We ran r2SCAN meta-GGA on La₂Ag₂O₂TeSe in #99 and found that its formation energy is -2.16 eV atom⁻¹.

We ran r2SCAN+rVV10 on weissbergite (TlSbS₂) in #2 and found that its formation energy is -0.42 eV atom⁻¹.

When Sr₂Fe₃O₃S₂ in #55 is calculated with r2SCAN meta-GGA, the formation energy is -1.77 eV atom⁻¹.

We ran r2SCAN meta-GGA on Ba₅Nb₂O₁₀ in #36 and found that its formation energy is -3.09 eV atom⁻¹.

When Zr₂CoP in #11 is calculated with r2SCAN meta-GGA, the formation energy is -0.96 eV atom⁻¹.

We ran r2SCAN+U on Sr₂V₃O₈ in #12 and found that its formation energy is -2.81 eV atom⁻¹.

We ran r2SCAN meta-GGA on BaHfF₆ in #67 and found that its formation energy is -4.18 eV atom⁻¹.

When Sr₃RuO₆ in #1 is calculated with r2SCAN meta-GGA, the formation energy is -2.36 eV atom⁻¹.

When CoGeTeO₆ in #163 is calculated with r2SCAN+U, the formation energy is -1.46 eV atom⁻¹.

When CuCoSnS₄ in #74 is calculated with r2SCAN meta-GGA, the formation energy is -0.49 eV atom⁻¹.

We ran r2SCAN meta-GGA on YbZn₂P₂ in #164 and found that its formation energy is -0.86 eV atom⁻¹.

When NaInSi₂O₆ clinopyroxene is calculated with r2SCAN meta-GGA, the formation energy is -2.64 eV atom⁻¹.